Calculated properties

β′-MoO₃, cadmium dopant on a molybdenum site (Cd(Mo)) (4-fold site), 1/8 substitution | GGA-PBEsol | substitution energy E_sub: 11.06 eV
6R-S₂Ta, titanium dopant on a tantalum site (Ti(Ta)) (site 1 of 2), 1/8 substitution | rVV10 | substitution energy E_sub: -1.01 eV
cubic CSc₃Si (Pm3̄m, No. 221), aluminum dopant on a silicon site (Al(Si)), 1/7 substitution | HSE06 hybrid DFT | substitution energy E_sub: 0.11 eV
orthorhombic HfPtSi (Pnma, No. 62), germanium dopant on a silicon site (Ge(Si)), 1/8 substitution | MACE-MPA-0 (machine-learned potential) | substitution energy E_sub: 0.60 eV
trigonal PtS₄Sn (P3̄m1, No. 164), selenium dopant on a sulfur site (Se(S)) (site 1 of 4), 1/24 substitution | vdW-DF-cx (remark: doubtful: it includes the strain energy of another functional's geometry) | substitution energy E_sub: 0.39 eV
γ′-Co₄N, iridium dopant on a cobalt site (Ir(Co)) (12-fold site), 1/32 substitution | SevenNet-0 (machine-learned potential) | substitution energy E_sub: -0.07 eV
Pd5InGe (P4/mmm), Zn substituting for Pd (12-fold site), 1 in 20 | rev-vdW-DF2 (remark: doubtful: it includes the strain energy of another functional's geometry) | substitution energy E_sub: -0.22 eV
trigonal AlGa₇Se₆Te₂ (P3m1, No. 156), indium dopant on a gallium site (In(Ga)) (site 3 of 7), 1/28 substitution | DFT-LDA (remark: doubtful: it includes the strain energy of another functional's geometry) | substitution energy E_sub: 0.19 eV
Y5Si3 (P63/mcm), K substituting for Y (15-fold site), 1 in 20 | GGA-PBEsol | substitution energy E_sub: 2.75 eV
TiMo3S5Se3 (P3m1), Te substituting for Se (site 3 of 3), 1 in 9 | vdW-DF-C09 (remark: doubtful: it includes the strain energy of another functional's geometry) | substitution energy E_sub: 0.87 eV
trigonal Ga₂N₂TaTi₃ (P3m1, No. 156), manganese dopant on a titanium site (Mn(Ti)) (site 2 of 3), 1/12 substitution | MACE-MPA-0 (machine-learned potential) | substitution energy E_sub: 1.88 eV
Mg3Y4Ir (P4/mmm), Lu substituting for Y (14-fold site), 1 in 16 | MS-B86bl (remark: doubtful: it includes the strain energy of another functional's geometry) | substitution energy E_sub: 0.13 eV
triclinic Cu₂HfSe₂Te (P1̄, No. 2), arsenic dopant on a selenium site (As(Se)) (next to 3 Cu and 1 Hf), 1/8 substitution | PET-OMat-S (machine-learned potential) | substitution energy E_sub: 1.57 eV
TiTaWMo (F-43m), Mn substituting for Mo, 1 in 8 | HSE06 hybrid DFT | substitution energy E_sub: 1.62 eV
tetragonal Cu₉Pd₂Rh (P4/mmm, No. 123), platinum dopant on a palladium site (Pt(Pd)), 1/8 substitution | r2SCAN+D3(BJ)-ATM | substitution energy E_sub: -0.25 eV
monoclinic GeSc₄Te₄ (C2/m, No. 12), antimony dopant on a tellurium site (Sb(Te)) (4-fold site), 1/24 substitution | HSE06 hybrid DFT | substitution energy E_sub: 1.87 eV
Ba2LaHfO6 (C2/m), Zr substituting for Hf, 1 in 4 | PET-OMat-S (machine-learned potential) | substitution energy E_sub: 0.43 eV
monoclinic As₂Se₃, sulfur dopant on a selenium site (S(Se)) (site 1 of 3), 1/24 substitution | PET-OMat-S+D3(BJ) (machine-learned potential) | substitution energy E_sub: -0.23 eV
Ta2W5 (R-3m), Hf substituting for W (next to 4 Ta and 4 W), 1 in 20 | GGA-PBEsol | substitution energy E_sub: 0.62 eV
cubic Ir₄SrY (F4̄3m, No. 216), barium dopant on a strontium site (Ba(Sr)), 1/4 substitution | optPBE-vdW | substitution energy E_sub: 0.87 eV
HfGa2-type Al₂Ti, tungsten dopant on an aluminum site (W(Al)) (next to 8 Al and 4 Ti), 1/16 substitution | HSE06 hybrid DFT (remark: doubtful: it includes the strain energy of another functional's geometry) | substitution energy E_sub: 1.04 eV
triclinic H₁₀MgO₁₀P₂ (P1̄, No. 2), germanium dopant on a phosphorus site (Ge(P)), 1/4 substitution | DFT-LDA (remark: doubtful: it includes the strain energy of another functional's geometry) | substitution energy E_sub: 4.25 eV
molybdenite (MoS₂) (P6₃/mmc, No. 194), sodium dopant on a molybdenum site (Na(Mo)), 1/18 substitution | HSE06+D3(BJ) (remark: doubtful: it includes the strain energy of another functional's geometry) | substitution energy E_sub: 6.63 eV
orthorhombic GeO₄Si (Pmmm, No. 47), chlorine dopant on an oxygen site (Cl(O)) (next to 3 Ge), 1/32 substitution | SevenNet-0 (machine-learned potential) | substitution energy E_sub: 5.20 eV
Hf₃Se₈Te₂Ti₂, chlorine dopant on a selenium site (Cl(Se)) (site 1 of 8) in a sheet, 1/16 substitution | optPBE-vdW (remark: doubtful: it includes the strain energy of another functional's geometry) | substitution energy E_sub: -0.89 eV
Mn3Co7Pt2 (Pm), Ni substituting for Co (site 2 of 4), 1 in 14 | GGA-PBEsol (remark: doubtful) | substitution energy E_sub: -0.11 eV
CsCl-type PdSc, cadmium dopant on a palladium site (Cd(Pd)), 1/16 substitution | r2SCAN meta-GGA | substitution energy E_sub: 1.40 eV
Li3HTeO4 (P21/m), Cu substituting for Li (site 1 of 2), 1 in 12 | HSE06+D3(BJ) (remark: doubtful: it includes the strain energy of another functional's geometry) | substitution energy E_sub: 3.49 eV
cubic IrSn₂ (Fm3̄m, No. 225), vanadium dopant on a tin site, 1/16 substitution | r2SCAN meta-GGA (remark: doubtful) | substitution energy E_sub: -0.20 eV
orthorhombic Mn₄NbTi₃ (Pmmm, No. 47), tungsten dopant on a titanium site (W(Ti)) (14-fold site), 1/12 substitution | PET-OMAD-S (machine-learned potential) | substitution energy E_sub: -0.12 eV
monoclinic CaF₅Zn (C2/c, No. 15), aluminum dopant on a zinc site (Al(Zn)), 1/4 substitution | GGA-PBEsol | substitution energy E_sub: -7.81 eV
MnCo2Ge (Fm-3m), Fe substituting for Ge, 1 in 8 | r2SCAN+rVV10 (remark: doubtful: it includes the strain energy of another functional's geometry) | substitution energy E_sub: 0.48 eV